DFT results

rigid-ion Morse (force field) run on MgZnSiGeO6 (R3), +3% biaxial strain in the (0001) plane finished: elastic strain energy = 24.99 meV/atom, mean in-plane stress (negative in compression) = 13.45 GPa